First-principles data

When the reaction H2O* + Br* → HBr* + OH* on Mo(321) precovered with 6.3 Br per nm² (1.11 nm² cell) is calculated with harmonic transition-state theory on rev-vdW-DF2 (remark: this method missed its lab check on clean surfaces' barriers; the saddle has no imaginary mode on a rigid slab; the saddle is mainly another motion than the bond's breaking), the log10 of the forward reaction rate per site in s⁻¹ at unit coverages and 200 °C is 4.3, the log10 of the forward reaction rate per site in s⁻¹ at unit coverages and 300 °C is 5.7, the log10 of the forward reaction rate per site in s⁻¹ at unit coverages and 400 °C is 6.8 and the log10 of the reverse reaction rate per site in s⁻¹ at unit coverages and 300 °C is 9.4.
We ran harmonic transition-state theory on optB88-vdW//rev-vdW-DF2 on the reaction SiClI* → SiCl* + I* on Si-terminated Mo5Si3(110) (remark: the same calculation in rev-vdW-DF2 missed its lab check on barriers) and found that its log10 k_fwd (s⁻¹) at 200 °C is 9.1, its log10 k_fwd (s⁻¹) at 300 °C is 9.7, its log10 k_fwd (s⁻¹) at 400 °C is 10.1 and its log10 of the reverse reaction rate per site in s⁻¹ at unit coverages and 300 °C is 4.6.
We ran harmonic transition-state theory on RPBE//rev-vdW-DF2 on the surface reaction HCl(a) → Cl(a) + H(a) over Al-terminated Al3Ta(110) precovered by Cl at 8.6 per nm² (A = 1.4 nm²) (remark: the surface itself rearranges; the layer has a lower arrangement that the search missed; may include a further rebuilding of the surface) and found that its log10 k_fwd (s⁻¹) at 200 °C is -0.1, its log10 k_fwd (s⁻¹) at 300 °C is 2.0 and its log10 k_fwd (s⁻¹) at 400 °C is 3.5.
We ran harmonic transition-state theory on RPBE//rev-vdW-DF2 on the reaction Ru(cymene)(chd)* + O* → Ru(cyclo[CH2CHCHCHCHCH])(cymene)* + OH* on Ru(10-15) precovered with 5.9 O per nm² (1.69 nm² cell, chd: 1,3-cyclohexadiene, cymene: p-cymene) (remark: the layer rearranges into a higher form than its reference, and a lower one may exist; an adsorbate's ring lies on the surface, and has nearly left its metal; an adsorbed state may be short-lived; it may split as it lands; the barrier may be far too high, as the path may not begin at the reactant's lowest pose; the search may have missed a lower arrangement of the layer; may be too fast, as any rise to the separated fragments isn't counted) and found that its log10 of the forward reaction rate per site in s⁻¹ at unit coverages and 200 °C is -4.4, its log10 of the forward reaction rate per site in s⁻¹ at unit coverages and 300 °C is -1.4 and its log10 of the forward reaction rate per site in s⁻¹ at unit coverages and 400 °C is 0.8.
We ran harmonic transition-state theory on optB88-vdW//rev-vdW-DF2 on the reaction CHCHCCCHCHCC* + O* → CCHCCCHCHCC* + OH* on the Rh(100) surface (remark: the same calculation in rev-vdW-DF2 missed its lab check on barriers) and found that its log10 of the forward reaction rate per site in s⁻¹ at unit coverages and 200 °C is 0.2, its log10 of the forward reaction rate per site in s⁻¹ at unit coverages and 300 °C is 2.4, its log10 of the forward reaction rate per site in s⁻¹ at unit coverages and 400 °C is 4.0 and its log10 of the reverse reaction rate per site in s⁻¹ at unit coverages and 300 °C is 3.6.
We ran harmonic transition-state theory on rev-vdW-DF2 on the reaction SiH3N(CH3)2* → SiH2N(CH3)2* + H* on Ni/Si-terminated NiSi(111) precovered with 3.5 N(CH3)2 per nm² (1.16 nm² cell) (remark: this method missed its lab check on clean surfaces' barriers; an adsorbed state may be short-lived; the barrier may be far too high, as the path may not begin at the reactant's lowest pose; getting through the layer probably has a higher barrier; may be too fast, as any rise to the separated fragments isn't counted) and found that its log10 k_fwd (s⁻¹) at 200 °C is 6.3, its log10 k_fwd (s⁻¹) at 300 °C is 7.1 and its log10 k_fwd (s⁻¹) at 400 °C is 7.7.
We ran harmonic transition-state theory on optB88-vdW//rev-vdW-DF2 on the reaction CH3Cl* → CH3* + Cl* on Al-terminated NiAl(100) (remark: the same calculation in rev-vdW-DF2 missed its lab check on barriers) and found that its log10 k_fwd (s⁻¹) at 200 °C is 12.2, its log10 k_fwd (s⁻¹) at 300 °C is 12.4, its log10 k_fwd (s⁻¹) at 400 °C is 12.6, its log10 of the reverse reaction rate per site in s⁻¹ at unit coverages and 300 °C is -11.9 and its log10 γ at 300 °C, γ = reaction probability per gas-surface collision is 0.0.
When the reaction WBr* → W* + Br* on Si-terminated tetragonal WSi2(112) precovered with 14.5 Si per nm² (A = 1.24 nm²) is calculated with harmonic transition-state theory on r2SCAN+rVV10//rev-vdW-DF2 (remark: the same calculation in rev-vdW-DF2 missed its lab check on clean surfaces' barriers; the surface itself rearranges; the layer rearranges into a lower form than its reference; the barrier may be too high, as the path starts above the reactants' lowest state; the search may have missed a lower arrangement of the layer), the log10 k_fwd (s⁻¹) at 200 °C is 5.1, the log10 k_fwd (s⁻¹) at 300 °C is 6.3 and the log10 k_fwd (s⁻¹) at 400 °C is 7.2.
We ran harmonic transition-state theory on r2SCAN+rVV10//rev-vdW-DF2 on the reaction CH2C(O)CHC(CH2)O* + O* → CH2C(O)CHC(CH)O* + OH* on the Pt(111) surface (remark: the same calculation in rev-vdW-DF2 missed its lab check on barriers) and found that its log10 of the forward reaction rate per site in s⁻¹ at unit coverages and 200 °C is -4.1, its log10 of the forward reaction rate per site in s⁻¹ at unit coverages and 300 °C is -1.1, its log10 of the forward reaction rate per site in s⁻¹ at unit coverages and 400 °C is 1.0 and its log10 of the reverse reaction rate per site in s⁻¹ at unit coverages and 300 °C is 0.8.
We ran harmonic transition-state theory on rev-vdW-DF2 on the reaction Ir(MeCp)(chd)* + H* → Ir(chd)* + MeCpH* on Ir(211) (MeCpH: 1-methylcyclopentadiene, chd: 1,3-cyclohexadiene) (remark: this method missed its lab check on barriers; an adsorbate's ring lies on the surface, and has nearly left its metal; the saddle is only one stage's, and another may be higher; DFT didn't follow the whole path) and found that its log10 of the forward reaction rate per site in s⁻¹ at unit coverages and 200 °C is -11.1, its log10 of the forward reaction rate per site in s⁻¹ at unit coverages and 300 °C is -6.9 and its log10 of the forward reaction rate per site in s⁻¹ at unit coverages and 400 °C is -4.0.
When cleavage of CH3C(CH)CH3* into CH3C(C)CH3* + H* on a D0₂₃ ZrAl3(110) slab terminated by Al is calculated with harmonic transition-state theory on RPBE//rev-vdW-DF2, the log10 k_fwd (s⁻¹) at 200 °C is 2.4, the log10 k_fwd (s⁻¹) at 300 °C is 4.2, the log10 k_fwd (s⁻¹) at 400 °C is 5.5 and the log10 of the reverse reaction rate per site in s⁻¹ at unit coverages and 300 °C is 8.8.
When MoO(OH)Br2_ads + H_ads → MoOBr2_ads + H2O_ads on mixed Mo/Si-terminated tetragonal MoSi2(110) is calculated with harmonic transition-state theory on r2SCAN+rVV10//rev-vdW-DF2 (remark: the same calculation in rev-vdW-DF2 missed its lab check on barriers; the saddle is only one stage's, and another may be higher; DFT didn't follow the whole path), the log10 of the forward reaction rate per site in s⁻¹ at unit coverages and 200 °C is -6.8, the log10 of the forward reaction rate per site in s⁻¹ at unit coverages and 300 °C is -3.4, the log10 of the forward reaction rate per site in s⁻¹ at unit coverages and 400 °C is -0.9 and the log10 of the reverse reaction rate per site in s⁻¹ at unit coverages and 300 °C is 0.6.
When the reaction Hf(N(CH3)2)2Cp(NH)* → Hf(N(CH3)2)2CpN* + H* on Hf/N-terminated HfN(100) is calculated with harmonic transition-state theory on rev-vdW-DF2 (remark: this method missed its lab check on barriers), the log10 k_fwd (s⁻¹) at 200 °C is -7.9, the log10 k_fwd (s⁻¹) at 300 °C is -4.2, the log10 k_fwd (s⁻¹) at 400 °C is -1.6 and the log10 of the reverse reaction rate per site in s⁻¹ at unit coverages and 300 °C is -1.9.
When Co(CH2CHCH2)(CO)3* → Co(CO)3* + CH2CHCH2* on CoSi2(111) with Si termination and a CH3 precoverage of 5.4 per nm² (A = 1.49 nm²) is calculated with harmonic transition-state theory on rev-vdW-DF2 (remark: this method missed its lab check on clean surfaces' barriers; the surface itself rearranges; the barrier may be far too high, as the path may not begin at the reactant's lowest pose; a lower path may have been missed; may be too fast, as any rise to the separated fragments isn't counted), the log10 k_fwd (s⁻¹) at 200 °C is -6.1, the log10 k_fwd (s⁻¹) at 300 °C is -2.2 and the log10 k_fwd (s⁻¹) at 400 °C is 0.6.
When the reaction HCl* → Cl* + H* on Si-terminated NiSi2(111) precovered with 5.2 Cl per nm² (1.15 nm² cell) is calculated with harmonic transition-state theory on optB88-vdW//rev-vdW-DF2 (remark: the same calculation in rev-vdW-DF2 missed its lab check on clean surfaces' barriers), the log10 k_fwd (s⁻¹) at 200 °C is 8.5, the log10 k_fwd (s⁻¹) at 300 °C is 9.2, the log10 k_fwd (s⁻¹) at 400 °C is 9.6 and the log10 of the reverse reaction rate per site in s⁻¹ at unit coverages and 300 °C is 2.0.
We ran harmonic transition-state theory on r2SCAN+rVV10//rev-vdW-DF2 on CH2C(O)CHC(CH)O* → CH2CCHC(CH)O* + O* on Al/Ru-terminated RuAl(110) (remark: the same calculation in rev-vdW-DF2 missed its lab check on barriers; the slab's lower magnetic state isn't used) and found that its log10 k_fwd (s⁻¹) at 200 °C is 5.2, its log10 k_fwd (s⁻¹) at 300 °C is 6.5, its log10 k_fwd (s⁻¹) at 400 °C is 7.5 and its log10 of the reverse reaction rate per site in s⁻¹ at unit coverages and 300 °C is 2.3.
We ran harmonic transition-state theory on r2SCAN+rVV10//rev-vdW-DF2 on the decomposition of SiH2Br* to SiHBr* and H* on the Sc/Si-terminated (010) surface of ScSi indexed with c < a < b (remark: the same calculation in rev-vdW-DF2 missed its lab check on barriers; a bond is so stretched that an adsorbate may be little more than its pieces; the saddle has no imaginary mode on a rigid slab) and found that its log10 k_fwd (s⁻¹) at 200 °C is 6.1, its log10 k_fwd (s⁻¹) at 300 °C is 7.2 and its log10 k_fwd (s⁻¹) at 400 °C is 7.9.
We ran harmonic transition-state theory on RPBE//rev-vdW-DF2 on the dissociation of adsorbed Co(CO)4 into adsorbed Co(CO)3 and CO on mixed Co/Si-terminated CoSi(100) precovered with 20.5 cobalt atoms per nm² (A = 1.17 nm²) (remark: an adsorbed state may be short-lived; it may split as it lands; may be too fast, as any rise to the separated fragments isn't counted) and found that its log10 k_fwd (s⁻¹) at 200 °C is 12.5, its log10 k_fwd (s⁻¹) at 300 °C is 12.6 and its log10 k_fwd (s⁻¹) at 400 °C is 12.6.
We ran harmonic transition-state theory on optB88-vdW//rev-vdW-DF2 on the reaction HfCp2Cl2* + Si* → HfCp2Cl* + SiCl* on Si-terminated HfSi(210) (axes b < c < a) (remark: the same calculation in rev-vdW-DF2 missed its lab check on barriers; only an estimate, as no saddle converged) and found that its log10 of the forward reaction rate per site in s⁻¹ at unit coverages and 200 °C is 5.7, its log10 of the forward reaction rate per site in s⁻¹ at unit coverages and 300 °C is 6.8, its log10 of the forward reaction rate per site in s⁻¹ at unit coverages and 400 °C is 7.6 and its log10 of the reverse reaction rate per site in s⁻¹ at unit coverages and 300 °C is 11.4.
We ran harmonic transition-state theory on optB88-vdW//rev-vdW-DF2 on the reaction CuCl* → Cu* + Cl* on Al/Cu-terminated η2-CuAl(001) (axes b < c < a) (remark: the same calculation in rev-vdW-DF2 missed its lab check on barriers) and found that its log10 k_fwd (s⁻¹) at 200 °C is 8.4, its log10 k_fwd (s⁻¹) at 300 °C is 9.1, its log10 k_fwd (s⁻¹) at 400 °C is 9.6, its log10 of the reverse reaction rate per site in s⁻¹ at unit coverages and 300 °C is 10.1 and its log10 γ at 300 °C, γ = reaction probability per gas-surface collision is 0.0.
When H transfer from adsorbed CH3CH(CH3)OH to the Si/Ti-terminated C54-TiSi2(131) surface (unit cell with a < b < c) to give CH3CH(CH3)O* and H* is calculated with harmonic transition-state theory on rev-vdW-DF2 (remark: this method missed its lab check on barriers), the log10 k_fwd (s⁻¹) at 200 °C is 9.4, the log10 k_fwd (s⁻¹) at 300 °C is 10.0, the log10 k_fwd (s⁻¹) at 400 °C is 10.5, the log10 of the reverse reaction rate per site in s⁻¹ at unit coverages and 300 °C is 2.9 and the log10 γ at 300 °C, γ = reaction probability per gas-surface collision is 0.0.
We ran harmonic transition-state theory on optB88-vdW//rev-vdW-DF2 on the reaction Ta(CH3)(NH)Cl* → Ta(CH3)Cl* + NH* on N-terminated ε-TaN(10-11) (remark: the same calculation in rev-vdW-DF2 missed its lab check on barriers; the saddle has no imaginary mode on a rigid slab) and found that its log10 k_fwd (s⁻¹) at 200 °C is 2.2, its log10 k_fwd (s⁻¹) at 300 °C is 4.0, its log10 k_fwd (s⁻¹) at 400 °C is 5.3 and its log10 of the reverse reaction rate per site in s⁻¹ at unit coverages and 300 °C is 8.2.
When the reaction H2* → 2 H* on Al/Co-terminated CoAl(110) precovered with 7.7 Cl per nm² (A = 0.91 nm²) is calculated with harmonic transition-state theory on r2SCAN+rVV10//rev-vdW-DF2 (remark: the same calculation in rev-vdW-DF2 missed its lab check on clean surfaces' barriers; it may split as it lands; the program warned about an electronic state; the slab's lower magnetic state isn't used), the log10 k_fwd (s⁻¹) at 200 °C is -1.3, the log10 k_fwd (s⁻¹) at 300 °C is 0.6 and the log10 k_fwd (s⁻¹) at 400 °C is 1.9.
When the splitting of COOH* into CO* and OH* on the Ni2Al3(10-11) surface with aluminum as the outermost layer is calculated with harmonic transition-state theory on r2SCAN+rVV10//rev-vdW-DF2 (remark: the same calculation in rev-vdW-DF2 missed its lab check on barriers), the log10 k_fwd (s⁻¹) at 200 °C is 6.4, the log10 k_fwd (s⁻¹) at 300 °C is 7.5, the log10 k_fwd (s⁻¹) at 400 °C is 8.3 and the log10 of the reverse reaction rate per site in s⁻¹ at unit coverages and 300 °C is -3.0.
When the reaction AlH(CH3)2* → AlH(CH3)* + CH3* on Al/Rh-terminated RhAl(110) precovered with 7.9 CH3 per nm² (A = 1.01 nm²) is calculated with harmonic transition-state theory on rev-vdW-DF2 (remark: this method missed its lab check on clean surfaces' barriers; the surface itself rearranges; the layer rearranges into a higher form than its reference, and a lower one may exist), the log10 k_fwd (s⁻¹) at 200 °C is -3.7, the log10 k_fwd (s⁻¹) at 300 °C is -1.3, the log10 k_fwd (s⁻¹) at 400 °C is 0.4, the log10 of the reverse reaction rate per site in s⁻¹ at unit coverages and 300 °C is 3.1 and the base-10 logarithm of the reaction probability per incident gas molecule at 300 °C, if not blocked by the layer is -14.2.